Calculated properties

Task: estimate the PBE+D3(BJ) result for ZrCl3 in P6_3/mcm (ε_biax = -2% in the (11-20) plane) (remark: doubtful).
Answer: average DOS within approximately ±0.2 eV of the Fermi level 0.371 states/eV per atom

Q: What does AM05 give for ZnCu3SSe3 in Pm?
A: The average DOS within approximately ±0.2 eV of the Fermi level is 0.750 states/eV per atom.

Task: estimate the PBE result for TiGeSi in Fdd2.
Answer: average DOS within approximately ±0.2 eV of the Fermi level 0.363 states/eV per atom

Q: What does r²SCAN give for Ru2WTi in Pmma?
A: The average DOS within approximately ±0.2 eV of the Fermi level is 0.563 states/eV per atom.

Q: What does vdW-DF give for Pt2Si in I4/mmm (ε_biax = +2.4% in the (110) plane)?
A: The average DOS within approximately ±0.2 eV of the Fermi level is 0.273 states/eV per atom, the mean Fermi velocity ⟨v_F⟩ is 10.10 10⁵ m/s, the E(ε) − E(0) is 20.96 meV atom⁻¹ and the average in-plane stress (σ_xx + σ_yy)/2 (tensile > 0) is 7.853 GPa.

Q: What does LDA give for RuTiLa2O6 in P4/mmm?
A: The average DOS within approximately ±0.2 eV of the Fermi level is 0.293 states/eV per atom.

Q: What does r²SCAN give for InB2Sb3 in Imm2 (remark: doubtful)?
A: The average DOS within approximately ±0.2 eV of the Fermi level is 0.048 states/eV per atom.

Task: estimate the PBE result for hexagonal SnTi3.
Answer: average DOS within approximately ±0.2 eV of the Fermi level 1.036 states/eV per atom

Q: What does PBEsol give for InCuSSe in R3m?
A: The average DOS within approximately ±0.2 eV of the Fermi level is 0.452 states/eV per atom and the mean Fermi velocity ⟨v_F⟩ is 4.296 10⁵ m/s.

Task: estimate the PBE result for NbTiGe2Si2 in C2.
Answer: average DOS within approximately ±0.2 eV of the Fermi level 0.295 states/eV per atom

Task: estimate the rev-vdW-DF2 result for PtSiCSn in P3m1.
Answer: average DOS within approximately ±0.2 eV of the Fermi level 0.351 states/eV per atom

Task: estimate the PBE result for Cu2NiAg in P4mm (same cell size and shape as CoNiCu2) (remark: doubtful).
Answer: average DOS within approximately ±0.2 eV of the Fermi level 0.448 states/eV per atom

Task: estimate the LDA result for ZnNSe3 in C2/m.
Answer: average DOS within approximately ±0.2 eV of the Fermi level 0.242 states/eV per atom

Task: estimate the PBEsol result for Ni4CoFe5 in P2/m (ε_biax = +1% in the (001) plane).
Answer: average DOS within approximately ±0.2 eV of the Fermi level 0.790 states/eV per atom, spin polarization around the Fermi energy -36.38 %, maximum spin magnetic moment on a single atom 2.554 μB, E(ε) − E(0) 3.018 meV atom⁻¹ and average in-plane stress (σ_xx + σ_yy)/2 (tensile > 0) 4.203 GPa

Task: estimate the PW91 result for PtAg3 in Cmmm.
Answer: average DOS within approximately ±0.2 eV of the Fermi level 0.322 states/eV per atom and mean Fermi velocity ⟨v_F⟩ 10.01 10⁵ m/s

Task: estimate the PBEsol result for SbO2 in Fm-3m.
Answer: average DOS within approximately ±0.2 eV of the Fermi level 0.488 states/eV per atom, mean Fermi velocity ⟨v_F⟩ 3.741 10⁵ m/s and ΔE relative to C2/c 352.0 meV atom⁻¹